Computed values

compound & system & functional & remark & result \\
\hline
hydroxylated monoclinic ZrO2(001), with 7.5 bridging OH per nm² & N atom (in C8H26HfN4; bonded to 2 C and Hf; one of 2 alike) of reacted Hf(NMe2)4 (turned into C8H26HfN4 (with H2 from the slab, on O)), coverage 0.93 per nm² & r2SCAN ΔSCF on r2SCAN+rVV10 geometries & not checked against measurements; other products may be lower & core-level N 1s binding-energy shift (relative to N bonded to 2 C and Hf in gaseous Hf(NMe2)4) -0.31 eV; initial-state part of the N 1s shift (relative to N bonded to 2 C and Hf in gaseous Hf(NMe2)4) 0.63 eV; final-state (screening) part of the N 1s shift (relative to N bonded to 2 C and Hf in gaseous Hf(NMe2)4) -0.94 eV \\
amorphous Al$_{2}$O$_{3}$ bearing 7.2 fluorine atoms per square nanometer & N atom (bonded to 2 C and Si, and to Al of the surface; N-C 1.50 Å, N-Si 1.82 Å, N-surface Al 2.10 Å) of intact adsorbed SiMe2(NMe2)2, coverage 0.90 per nm² & r2SCAN ΔSCF on r2SCAN+rVV10 geometries & not checked against measurements; one small patch, and a learned potential made the glass; the surface is metastable, as it has a lower form & core-level N 1s binding-energy shift (relative to N bonded to 2 C and Si in gaseous SiMe2(NMe2)2) 2.94 eV; initial-state part of the N 1s shift (relative to N bonded to 2 C and Si in gaseous SiMe2(NMe2)2) 3.94 eV; final-state (screening) part of the N 1s shift (relative to N bonded to 2 C and Si in gaseous SiMe2(NMe2)2) -1.00 eV \\
Si$_{3}$N$_{4}$/Al$_{0.25}$Ga$_{0.75}$N (polar faces) & N atom (bonded to 2 Al at 1.90 to 1.96 Å and 2 Ga at 1.92 to 1.95 Å; 2.3 Å from the defect's centre; 5.9 Å into the Al0.25Ga0.75N from the interface at the N face (000-1) of Al0.25Ga0.75N) at interstitial H (charge -1; 4.6 Å into the Al0.25Ga0.75N from the interface at the N face (000-1) of Al0.25Ga0.75N) in a stack & HSE06 ΔSCF & atoms' shifts narrowly missed their lab check; one small model of the interface & core-level N 1s binding-energy shift (relative to the same atom without the defect) -0.57 eV \\
amorphous HfO2 between TaN(001) electrodes with 4.8 more O per nm² & N atom (bonded to 6 Ta at 2.17 to 2.30 Å; 3.1 Å from the defect's centre; 2.2 Å into the electrode from the electrode's other outer plane) at an N vacancy (4.4 Å into the electrode from the electrode's outer plane) in a stack & PBEsol ΔSCF on r2SCAN geometries & atoms' shifts narrowly missed their lab check; one small model of the interface; the stack has a lower, rebuilt form & core-level N 1s binding-energy shift (relative to the same atom without the defect) -0.16 eV; initial-state part of the N 1s shift (relative to the same atom without the defect) -0.14 eV; final-state (screening) part of the N 1s shift (relative to the same atom without the defect) -0.02 eV \\
F-terminated Si(100)-(2×1) (one F per dimer atom) & N atom (in C6H16NSi; bonded to 2 C and Si) of reacted SiH3(NiPr2) (split into C6H16FNSi (with F from the slab, with no bond to the surface) and H (on Si)), coverage 0.85 per nm² & r2SCAN ΔSCF on r2SCAN+rVV10 geometries & not checked against measurements; other products may be lower & core-level N 1s binding-energy shift (relative to N bonded to 2 C and Si in gaseous SiH3(NiPr2)) 0.14 eV; initial-state part of the N 1s shift (relative to N bonded to 2 C and Si in gaseous SiH3(NiPr2)) 1.20 eV; final-state (screening) part of the N 1s shift (relative to N bonded to 2 C and Si in gaseous SiH3(NiPr2)) -1.06 eV \\
GaN & (Mg$_{\mathrm{Ga}}$ + Ge$_{\mathrm{Ga}}$) complex, charge 0, atom: N with 1 Ge at 1.84 Å, 2 Ga at 1.95 to 1.96 Å and 1 Mg at 2.07 Å, 1.8 Å from the defect & HSE06 ΔSCF on r2SCAN geometries & such values missed their lab check & core-level N 1s binding-energy shift (relative to the perfect crystal) 0.03 eV \\
hydroxylated monoclinic HfO$_{2}$ (001) facet with 7.6 μ-OH groups per nm² & N atom (bonded to 2 H and N, and to Hf of the surface; donating an H bond to O) of intact adsorbed N2H4, coverage 0.95 per nm² & r2SCAN ΔSCF on r2SCAN+rVV10 geometries & not checked against measurements & core-level N 1s binding-energy shift (relative to N bonded to 2 H and N in gaseous N2H4) -0.22 eV; initial-state part of the N 1s shift (relative to N bonded to 2 H and N in gaseous N2H4) 1.73 eV; final-state (screening) part of the N 1s shift (relative to N bonded to 2 H and N in gaseous N2H4) -1.95 eV \\
AlN & (V$_{\mathrm{N}}$ + Zn$_{\mathrm{Al}}$) complex, charge +2, atom: N with 3 Al at 1.85 to 1.88 Å and 1 Zn at 1.93 Å, 1.9 Å from the defect & HSE06 ΔSCF on r2SCAN geometries & such values missed their lab check & core-level N 1s binding-energy shift (relative to the perfect crystal) 0.46 eV \\